Calculated properties

Formula & Space group & Case & Theory & Remark & Average carrier speed at the Fermi level [×10⁵ m/s] \\
\hline
tetragonal Mo2B & I4/mcm & r2SCAN structure & hybrid DFT (HSE06) & the lattice has imaginary phonons at 295 K in one or more functionals & 6.13 \\
cubic SnHf & #198 & structure optimized with r2SCAN & r2SCAN + spin-orbit coupling & the lattice has imaginary phonons at 295 K in one or more functionals & 3.42 \\
rhombohedral Sn$_{2}$NaAs$_{2}$ & #166 & structure optimized with r2SCAN & LAK & without dispersion, so weakly bound layers or chains may lie too far apart & 5.14 \\
orthorhombic Cd$_{3}$Lu & #63 & relaxed using the r2SCAN functional, c the shortest axis and b the longest & r2SCAN + spin-orbit coupling & - & 8.05 \\
KCu4As2 & R-3m & r2SCAN structure & r2SCAN + spin-orbit coupling & - & 6.87 \\
hexagonal TiS (titanium monosulphide) & #187 & structure optimized with r2SCAN & DFT (PBEsol) & - & 2.79 \\
hexagonal OsZrGe & #189 & structure optimized with r2SCAN & LAK & - & 5.35 \\
tetragonal SnAu$_{2}$Sc$_{2}$ & #127 & structure optimized with r2SCAN & hybrid DFT (HSE06) & - & 7.89 \\
C54 titanium digermanide & #70 & r²SCAN geometry, a < b < c setting & DFT (r2SCAN) & - & 7.33 \\
Cu3Au-type SnNi$_{3}$ & - & structure optimized with r2SCAN & hybrid DFT (HSE06) & - & 4.01 \\
monoclinic Ni$_{3}$Ta & #11 & r²SCAN geometry, a < b < c setting & r2SCAN + spin-orbit coupling & - & 3.05 \\
tetragonal HfSiSe (hafnium silicon selenide) & #129 & structure optimized with r2SCAN & r2SCAN + spin-orbit coupling & - & 7.64 \\
orthorhombic Re$_{3}$B & #63 & structure optimized with r2SCAN, axes chosen so that b > c > a & hybrid DFT (HSE06) & - & 5.92 \\
hexagonal Au$_{3}$Sr$_{7}$ & #186 & structure optimized with r2SCAN & DFT (PBEsol) & - & 2.60 \\
monoclinic Ga$_{3}$Pd$_{7}$ & #12 & r2SCAN-optimized geometry with lattice parameters b < c < a & DFT (PBEsol) & - & 5.30 \\
LaPd2As2 & I4/mmm & r2SCAN structure & DFT (r2SCAN) & - & 6.59 \\